α-Al2O3 (0001) (hydroxylated, bridging OH: 15.3 nm⁻²), Al atom (bonded to 3 Br, and to 3 O of the surface) of intact adsorbed AlBr3, coverage 0.73 per nm² by HSE06 ΔSCF on r2SCAN+rVV10 geometries (remark: its lab check passed, but had no case like this; its calibration, in a metal, may not carry over) -> Al 2p3/2 binding energy (referenced to the vacuum level of the adsorbate-free surface, calibrated to one measured line) 78.72 eV